First-principles data

Calculations on Fd-3m LiZn(100) on F-43m CdTe(100) with r²SCAN+rVV10 yield a shortest nearest-neighbour distance across the interface of 2.65 angstrom and an interface dipole potential of -0.99 eV.